Calculated properties

In5Ti4Zn2 [P2/m] by r²SCAN -> ⟨q_Bader⟩(Ti) 1.03 e, ⟨q_Bader⟩(Zn) -0.78 e, ⟨q_Bader⟩(In) -0.51 e
InLa2 [Cmcm] by r²SCAN -> ⟨q_Bader⟩(La) 0.71 e, ⟨q_Bader⟩(In) -1.42 e
CuF6Na2Zn [P2_1/c] by r²SCAN+U -> ⟨q_Bader⟩(Na) 0.91 e, ⟨q_Bader⟩(Cu) 1.45 e, ⟨q_Bader⟩(Zn) 1.51 e, ⟨q_Bader⟩(F) -0.80 e
Al4Ga2Zn [R-3m] by r²SCAN -> ⟨q_Bader⟩(Zn) -0.44 e, ⟨q_Bader⟩(Ga) -0.49 e, ⟨q_Bader⟩(Al) 0.36 e
SrSnO3 [C2/m] by r²SCAN -> ⟨q_Bader⟩(Sr) 1.61 e, ⟨q_Bader⟩(Sn) 2.52 e, ⟨q_Bader⟩(O) -1.38 e
C14H7Cl2FN2O3 [P-1] by r²SCAN+rVV10 -> ⟨q_Bader⟩(C) 0.46 e, ⟨q_Bader⟩(H) 0.11 e, ⟨q_Bader⟩(O) -1.17 e, ⟨q_Bader⟩(N) -1.28 e, ⟨q_Bader⟩(Cl) -0.21 e, ⟨q_Bader⟩(F) -0.69 e
Br2CsH [I4/mcm] by r²SCAN+rVV10 -> ⟨q_Bader⟩(Cs) 0.85 e, ⟨q_Bader⟩(H) 0.29 e, ⟨q_Bader⟩(Br) -0.57 e
MgS4Ti2 [C2/m] by r²SCAN -> ⟨q_Bader⟩(Mg) 1.70 e, ⟨q_Bader⟩(Ti) 1.70 e, ⟨q_Bader⟩(S) -1.28 e
O7P2Sc [P2_1] by r²SCAN -> ⟨q_Bader⟩(Sc) 2.24 e, ⟨q_Bader⟩(P) 3.90 e, ⟨q_Bader⟩(O) -1.43 e
InSbTa6 [Pm-3] by r²SCAN -> ⟨q_Bader⟩(Ta) 0.29 e, ⟨q_Bader⟩(In) -0.65 e, ⟨q_Bader⟩(Sb) -1.11 e
Ba3Fe2ScO9 [P-3m1] by r²SCAN+U -> ⟨q_Bader⟩(Ba) 1.58 e, ⟨q_Bader⟩(Fe) 1.95 e, ⟨q_Bader⟩(Sc) 2.06 e, ⟨q_Bader⟩(O) -1.19 e
Ag7IrF12 [P-1] by r²SCAN -> ⟨q_Bader⟩(Ag) 0.85 e, ⟨q_Bader⟩(Ir) 2.12 e, ⟨q_Bader⟩(F) -0.68 e
C10H7Br3N2O [P-1] by r²SCAN+rVV10 -> ⟨q_Bader⟩(C) 0.20 e, ⟨q_Bader⟩(H) 0.12 e, ⟨q_Bader⟩(O) -0.55 e, ⟨q_Bader⟩(N) -0.92 e, ⟨q_Bader⟩(Br) -0.13 e
1T-molybdenum(IV) sulfide by r²SCAN+rVV10 -> ⟨q_Bader⟩(Mo) 1.40 e, ⟨q_Bader⟩(S) -0.70 e
SrNi2Ge2 [P4/nmm] by r²SCAN -> ⟨q_Bader⟩(Sr) 1.36 e, ⟨q_Bader⟩(Ni) -0.37 e, ⟨q_Bader⟩(Ge) -0.31 e
Cr2HfO8Tl [P2/c] by r²SCAN+U -> ⟨q_Bader⟩(Tl) 0.90 e, ⟨q_Bader⟩(Cr) 2.18 e, ⟨q_Bader⟩(Hf) 2.76 e, ⟨q_Bader⟩(O) -1.00 e
F6HgTlY [P312] by r²SCAN -> ⟨q_Bader⟩(Tl) 0.92 e, ⟨q_Bader⟩(Y) 2.38 e, ⟨q_Bader⟩(Hg) 1.33 e, ⟨q_Bader⟩(F) -0.77 e
C2GeNb4S [P-6m2] by r²SCAN -> ⟨q_Bader⟩(Nb) 1.49 e, ⟨q_Bader⟩(Ge) -0.94 e, ⟨q_Bader⟩(C) -1.87 e, ⟨q_Bader⟩(S) -1.26 e
Nb14S5 [Pnma] by r²SCAN -> ⟨q_Bader⟩(Nb) 0.52 e, ⟨q_Bader⟩(S) -1.46 e
neptunocene (C16H16Np) by r²SCAN+rVV10 -> ⟨q_Bader⟩(Np) 1.93 e, ⟨q_Bader⟩(C) -0.17 e, ⟨q_Bader⟩(H) 0.05 e
AuI4O12Tl [C2] by r²SCAN -> ⟨q_Bader⟩(Tl) 0.86 e, ⟨q_Bader⟩(Au) 1.27 e, ⟨q_Bader⟩(I) 2.68 e, ⟨q_Bader⟩(O) -1.07 e
CrO12P3Ti [P1] by r²SCAN+U -> ⟨q_Bader⟩(Cr) 2.31 e, ⟨q_Bader⟩(Ti) 2.53 e, ⟨q_Bader⟩(P) 3.91 e, ⟨q_Bader⟩(O) -1.38 e
Na2SnTe4Th [P2/m] by r²SCAN+rVV10 -> ⟨q_Bader⟩(Na) 0.85 e, ⟨q_Bader⟩(Th) 2.04 e, ⟨q_Bader⟩(Sn) 0.77 e, ⟨q_Bader⟩(Te) -1.13 e
Fe4Ga9La11 [Cmmm] by r²SCAN -> ⟨q_Bader⟩(La) 1.12 e, ⟨q_Bader⟩(Fe) -0.72 e, ⟨q_Bader⟩(Ga) -1.05 e
CuF6Li2Na [R3] by r²SCAN -> ⟨q_Bader⟩(Na) 0.90 e, ⟨q_Bader⟩(Li) 0.92 e, ⟨q_Bader⟩(Cu) 1.75 e, ⟨q_Bader⟩(F) -0.75 e
AsBr2Se4Tl5 [Amm2] by r²SCAN+rVV10 -> ⟨q_Bader⟩(Tl) 0.59 e, ⟨q_Bader⟩(As) 0.65 e, ⟨q_Bader⟩(Se) -0.58 e, ⟨q_Bader⟩(Br) -0.66 e
K3Sn(CO3)(PO4) [P21/m] by r²SCAN -> ⟨q_Bader⟩(K) 0.88 e, ⟨q_Bader⟩(Sn) 1.43 e, ⟨q_Bader⟩(C) 2.31 e, ⟨q_Bader⟩(P) 3.85 e, ⟨q_Bader⟩(O) -1.46 e
Sr5Rh2Sb [I4/mcm] by r²SCAN -> ⟨q_Bader⟩(Sr) 1.19 e, ⟨q_Bader⟩(Rh) -1.92 e, ⟨q_Bader⟩(Sb) -2.13 e
BrCsF2Pb [Cmcm] by r²SCAN -> ⟨q_Bader⟩(Cs) 0.87 e, ⟨q_Bader⟩(Pb) 1.50 e, ⟨q_Bader⟩(Br) -0.79 e, ⟨q_Bader⟩(F) -0.79 e
Ba2NiIrGa6 [R-3m] by r²SCAN -> ⟨q_Bader⟩(Ba) 1.18 e, ⟨q_Bader⟩(Ni) -0.61 e, ⟨q_Bader⟩(Ir) -1.38 e, ⟨q_Bader⟩(Ga) -0.06 e
Mg5STe4 [P3m1] by r²SCAN+rVV10 -> ⟨q_Bader⟩(Mg) 1.62 e, ⟨q_Bader⟩(Te) -1.61 e, ⟨q_Bader⟩(S) -1.69 e
ReIr [P-6m2] by r²SCAN -> ⟨q_Bader⟩(Re) 0.40 e, ⟨q_Bader⟩(Ir) -0.40 e